DFT results

At the RPBE//r2SCAN+rVV10 level, the reaction O-HfCl3* + H2 → O-HfHCl2* + HCl (co-reactant's ligand exchange; following O-H* + HfCl4 → O-HfCl3* + HCl; the grafted Hf is bonded to one O and one OH of the surface) on alpha-cristobalite SiO₂ (101) surface, single silanol coverage 4.9 /nm² (1.63 nm² simulation cell) (remark: not checked against measurements) shows an E_ads before reaction (negative = bound) of 0.01 eV, a reaction energy from separated reactants to separated products of 1.66 eV, an E_rxn with the gaseous product still adsorbed, relative to the separated reactants of 1.55 eV and an energy of desorption of the gaseous product of 0.11 eV.